Calculated properties

Compound	Space group	System	Method	Result
orthorhombic IrSi (iridium silicide)	No. 62	free-standing [010] nanowire (d = 1.33 nm), 32-atom Ir16Si16 repeat unit	r²SCAN	proportion of bulk bonds up to 2.89 Å long missing from the unrelaxed as-cut structure 17 %; proportion of under-coordinated atoms in the unrelaxed, as-cut geometry 56 %
Cu3Al	Pmmn	free-standing 0.94 nm diameter [100] nanowire, with the a axis shorter than b, 24 atoms per repeat, as Al6Cu18	r²SCAN	proportion of bulk bonds up to 3.08 Å long missing from the unrelaxed as-cut structure 25 %; proportion of under-coordinated atoms in the unrelaxed, as-cut geometry 75 %